DFT results

| compound | symmetry | method | result |
|---|---|---|---|
| tetragonal LaGa2 | I4_1/amd | r²SCAN | resistivity times mean free path along worst axis 17.6 ×10⁻¹⁶ Ω m² |
| tetragonal ordered La3In0.5Al0.5 | P4/mmm | r²SCAN | states at the Fermi level 1.34 per eV per atom |
| Ca2Ag5Al5 | Amm2 | r²SCAN | volume 20.2 Å³/atom |
| orthorhombic ordered BaIn0.5Al0.5 | Imm2 | r²SCAN | mean Bader basin volume (Ba) 31.8 Å³; mean Bader basin volume (In) 43.8 Å³; mean Bader basin volume (Al) 34.6 Å³ |